Calculations on an O atom (bonded to 1 In and 2 Ga; 3.92 Å from the defect) at interstitial H (charge +1; as a hydroxyl; nearest metals Ga at 2.4 Å, Ga at 2.5 Å, Zn at 2.9 Å, Zn at 3.1 Å and Ga at 3.2 Å) in amorphous InGaZnO4 of low density (5.24 g/cm³) with r²SCAN (remark: such values missed their lab check; a learned potential made the glass) yield a quadrupole coupling C_Q of ¹⁷O of 4.82 MHz and a field-gradient asymmetry η of 0.51.
With rev-vdW-DF2, we obtain for the reaction Al(CH3)2F* → Al(CH3)2* + F* on Rh(211) (remark: the barrier may be far too high, as the path may not begin at the reactant's lowest pose) a Al-F distance in the transition state (breaking bond) of 2.64 Å, a magnitude of the transition state's imaginary frequency (rigid slab) of 172 cm-1, a net Bader charge on the adsorbate in the transition state of 0.43 e and a zero-point correction to the forward barrier of -0.02 eV.
Calculations on O at 3.2 atoms per nm² sandwiched by CsCl-type IrAl(110) on either side (written bottom/top, parallel close-packed rows) with r²SCAN (remark: this method missed its lab check; an idealized interface; the parted faces rebuild) yield a work of separation (at the weakest cut) of 3.75 J/m².
Calculations on anti-NiAs-type niobium nitride with r²SCAN + Boltzmann transport with electron-phonon scattering (remark: this method missed its lab check) yield a phonon-limited resistivity at 295 K (along a) of 19.0 μΩ cm, a phonon-limited resistivity at 295 K (along c) of 15.0 μΩ cm, a phonon-limited resistivity at 295 K (from the conductivity's mean over directions) of 17.5 μΩ cm and an electron mean free path at 295 K, as ρλ over the phonon-limited resistivity of 14.4 nm.